Simulation summary

At the optB88-vdW level, the (11-20) surface plane of GaAl<sub>4</sub>As<sub>4</sub>Sb [R3m, No. 160] (4.1 Å film) (remark: doubtful: it includes the strain energy of another functional's geometry) shows a γ<sub>surf</sub> of 0.64 J m-2.
At the r2SCAN level, the point defect Al<sub>Cd</sub> (next to 4 Se) in ordered CdSe<sub>0.75</sub>Te<sub>0.25</sub> [Pmm2, No. 25] (25% Al) shows a lattice constant a of 4.633 Å, a cell parameter along the b axis of 8.613 Å, a c lattice constant of 5.859 Å, a mean distance between the dopant and its 4 nearest neighbours of 2.502 Å and a relative change in volume per atom of -3.848 %.